Simulation summary

the bond scission of adsorbed CHCCCHO that gives CHCCCH* and O* on iridium (100) was studied in r²SCAN+rVV10//rev-vdW-DF2 (remark: the same calculation in rev-vdW-DF2 missed its lab check), where its activation barrier from the adsorbed reactant equals 1.15 eV.